## LaVNiP2 (I-4m2), (100) surface, 5.7 Å film
r2SCAN results
mean nearest-neighbor separation: 2.414 Å
height difference between the highest and lowest nuclei in the film: 3.847 Å
closest atom–atom distance: 2.204 Å

## Ir2CuZn5 intermetallic (I4/mmm, tetragonal), Ru on the Ir site (RuIr), 1 in 8
r2SCAN results
length of lattice vector a: 5.355 Å
lattice parameter c: 7.400 Å
mean distance between the dopant and its 12 nearest neighbours: 2.656 Å
per-atom volume change ΔV/V0: -0.231 %

## Ag7Al3 intermetallic (P-1, triclinic), Sn on the Al site (SnAl) (next to 12 Ag), 1 in 9
r2SCAN+SOC results
remark: doubtful: it includes the strain energy of another functional's geometry
ΔE_sub: 0.45 eV

## CoPt2Cu4 intermetallic (Immm, orthorhombic)
MACE-MPA-0 (machine-learned potential) results
Voigt–Reuss–Hill shear modulus: 57.90 GPa
E_Hill: 155.8 GPa
ν_VRH: 0.346
vL (polycrystal): 4.379 km/s
aggregate shear-wave velocity VS: 2.127 km/s
ΘD (elastic): 302.3 K

## Mg3Ir2PtIn3 intermetallic (P-62m, hexagonal), (10-10) facet, 6.6 Å film
PET-OMat-S (machine-learned potential) results
E_surf: 1.06 J m-2

## Fe2Co19Pd9 intermetallic (P31m, trigonal), close pair
BEEF-vdW results
remark: doubtful: it includes the strain energy of another functional's geometry
binding energy Eb of the defect pair (negative for attraction): 0.081 eV

## KTaO3 (Pm-3m), Ge substituting for Ta, 1 in 7
r2SCAN results
ΔE_sub: 7.41 eV

## FeCo3Pt2Ni6 intermetallic (Immm, orthorhombic)
r2SCAN results
density of states N(E) averaged over approximately EF ± 0.4 eV: 0.813 states/eV per atom
near-EF spin polarization: -64.81 %
maximum atom-resolved spin moment: 3.137 Bohr magnetons
mixing enthalpy with respect to Immm FePt5Ni6 and Immm FeCo5Ni6: 0.962 meV atom⁻¹

## Y4PtAl3 (Pmm2)
r2SCAN-L results
density of states N(E) averaged over approximately EF ± 0.4 eV: 0.830 states/eV per atom

## La2Au4Ga3Sb (P-4m2), neutral Ga interstitial, 30-atom cell, from the pure elements
SevenNet-l3i5 (machine-learned potential) results
remark: doubtful: it relaxed to a cell whose proportions differ from the given one's by over 8%
E_form: 1.04 eV

## cobalt nickel germanide (Co3Ni5Ge8) (Pm, monoclinic), Sb on the Ge site (SbGe) (site 2 of 8), 1 in 16
LDA results
remark: doubtful: it includes the strain energy of another functional's geometry
ΔE_sub: 0.56 eV

## IrAl3 intermetallic (P6_3/mmc, hexagonal), Ta on the Ir site (TaIr), 25% Ta
r2SCAN results
length of lattice vector a: 4.283 Å
lattice parameter c: 8.006 Å
mean distance between the dopant and its 11 nearest neighbours: 2.756 Å
per-atom volume change ΔV/V0: 3.966 %

## silicon (Si) (C2/m, monoclinic), (0 1 0) facet, 7.7 Å film, hydrogen-capped
rVV10 results
ionization potential (IP): 5.50 eV

## yttrium telluride (YTe2) (P4/nmm, tetragonal), (1 0 0) facet, 11.0 Å film
HSE06 results
remark: doubtful
density of states N(E) averaged over approximately EF ± 0.2 eV: 0.352 states/eV per atom

## hexagonal YGaO3 (P6_3cm, hexagonal), Be on the Ga site (BeGa), 1 in 6
r2SCAN results
length of lattice vector a: 6.163 Å
lattice parameter c: 11.24 Å
mean distance between the dopant and its 5 nearest neighbours: 2.105 Å
per-atom volume change ΔV/V0: 0.438 %

## BaScAu intermetallic (P4/nmm, tetragonal), (1 0 0) facet, 14.5 Å film
r2SCAN+D3(BJ)-ATM results
E_surf: 0.85 J m-2

## lanthanum iron gallium germanide (La3FeGa3Ge2) (P31m, trigonal), neutral native La interstitial (La_i), 27-atom cell
r2SCAN results
maximum host-atom displacement: 2.590 Å

## Pb2Ti4O9ClF (Cm)
r2SCAN results
remark: doubtful
electron band mass: 2.09 mₑ

## tin fluoride (SnF3) (Fm-3m, cubic), (0 0 1) facet, 13.0 Å film
LDA results
remark: doubtful: it includes the strain energy of another functional's geometry
E_surf: 0.19 J m-2

## magnesium titanium nitride (MgTi4N5) (Immm, orthorhombic), (0 0 1) facet, 7.5 Å film
PBEsol results
E_surf: 3.25 J m-2

## hafnium zirconium niobium nitride (HfZrNbN3) (P-6m2, hexagonal)
r2SCAN results
length of lattice vector a: 3.096 Å
lattice parameter c: 16.49 Å

## ordered In0.5Al0.5P0.5As0.5 (Cm, monoclinic), neutral In on the Al site (InAl) (next to 1 As and 3 P), 36-atom cell, from the pure elements
WC results
remark: doubtful: it includes the strain energy of another functional's geometry
E_form: 0.60 eV

## cesium sodium titanium bromide (Cs2NaTiBr6) (Fm-3m, cubic)
r2SCAN results
length of lattice vector a: 10.99 Å
crystal density: 4.084 g/cc
mean nearest-neighbor separation: 2.881 Å
closest atom–atom distance: 2.590 Å

## Ti2Sn3S6Se4 (P3m1, trigonal), neutral Se on the S site (SeS) (site 4 of 6), 45-atom cell, from the pure elements
HSE06+D3(BJ) results
remark: doubtful: it includes the strain energy of another functional's geometry
E_form: 0.27 eV

## zircon-type ytterbium orthovanadate
r2SCAN results
density of states N(E) averaged over approximately EF ± 0.4 eV: 0.185 states/eV per atom
near-EF spin polarization: -81.66 %
maximum atom-resolved spin moment: 0.984 Bohr magnetons

## GaB2P3 (P3m1, trigonal), neutral P vacancy (VP) (site 5 of 6), 48-atom cell, from the pure elements
HSE06 results
remark: doubtful: it includes the strain energy of another functional's geometry
E_form: 3.49 eV

## V2Pt3 (I4/mmm), (110) surface, 7.6 Å film
PBEsol results
vacuum work function: 5.00 eV

## La2Ni2Ag intermetallic (P4/mbm, tetragonal), (1 0 1) facet, 10.1 Å film
r2SCAN results
density of states N(E) averaged over approximately EF ± 0.2 eV: 0.736 states/eV per atom

## cobalt palladium phosphide (CoPdP) (P4/nmm, tetragonal), (1 0 0) facet, 8.9 Å film
r2SCAN results
density of states N(E) averaged over approximately EF ± 0.2 eV: 0.506 states/eV per atom

## strontium hafnium oxide (Sr4Hf4O11) (Pmm2, orthorhombic)
SevenNet-0 (machine-learned potential) results
mean atomic volume: 14.6 Å³ per atom

## zirconium niobium aluminum carbide (ZrNbAlC) (P-6m2, hexagonal), (11-20) facet, 7.9 Å film
r2SCAN results
density of states N(E) averaged over approximately EF ± 0.2 eV: 0.519 states/eV per atom

## NiIn2GeO6 (R3, rhombohedral), neutral Ni on the Ge site (NiGe), 40-atom cell
r2SCAN results
calculated largest spacing between adjacent energy levels near the Fermi level: 0.973 eV
calculated energy separation between the highest filled and lowest empty states: 0.973 eV